Simulation summary

At the r²SCAN level, Cu₃PtY₂Ge₄ (P4̄m2, no. 115) shows a D(EF) with spin-orbit interaction of 0.31 per eV per atom.

At the r²SCAN level, Ga₂Au₂Mg₃ (Cmmm, no. 65) shows a D(EF) with spin-orbit interaction of 0.30 per eV per atom.

According to r²SCAN, Zr10Zn3Bi3 (P-62m) has a D(EF) with spin-orbit interaction of 0.35 per eV per atom.

According to r²SCAN, Zr2NiBi (P21/m) has a D(EF) with spin-orbit interaction of 0.67 per eV per atom.

According to r²SCAN, Co₁₆Hf₆Ge₇ (Fm3̄m, no. 225) has a D(EF) with spin-orbit interaction of 0.38 per eV per atom.

At the r²SCAN level, Bi₂MoTi₆ (P6̄2m, no. 189) shows a D(EF) with spin-orbit interaction of 0.76 per eV per atom.

According to r²SCAN, Ga₃PtCa₂ (P6₃/mmc, no. 194) has a D(EF) with spin-orbit interaction of 0.32 per eV per atom.

According to r²SCAN, VNi2Pt8 (C2/m) has a D(EF) with spin-orbit interaction of 0.99 per eV per atom and an E_coh with spin-orbit coupling of 5.22 eV/atom.

According to r²SCAN, SnIn₅La₆ (Cmmm, no. 65) has a D(EF) with spin-orbit interaction of 0.40 per eV per atom.

According to r²SCAN, MoW₂Ta (Pmmm, no. 47) has a D(EF) with spin-orbit interaction of 0.38 per eV per atom.

According to r²SCAN, MgRh2Bi2 (Pmmn) has a D(EF) with spin-orbit interaction of 0.46 per eV per atom.

At the r²SCAN level, Ga₉Ir₂ (P2₁/c, no. 14) shows a D(EF) with spin-orbit interaction of 0.21 per eV per atom.

At the r²SCAN level, ordered CaAuIn₁.₅Al₀.₅ (Cm, no. 8) shows a D(EF) with spin-orbit interaction of 0.29 per eV per atom.

According to r²SCAN, TiTaSi (P-62m) has a D(EF) with spin-orbit interaction of 0.62 per eV per atom and an E_coh with spin-orbit coupling of 6.26 eV/atom.

At the r²SCAN level, CoTaSi (Pnma, no. 62) shows a D(EF) with spin-orbit interaction of 0.22 per eV per atom and an E_coh with spin-orbit coupling of 6.27 eV/atom.

At the r²SCAN level, TaHf₄Sc₃N₈ (R3̄m, no. 166) shows a D(EF) with spin-orbit interaction of 0.27 per eV per atom and an E_coh with spin-orbit coupling of 7.07 eV/atom.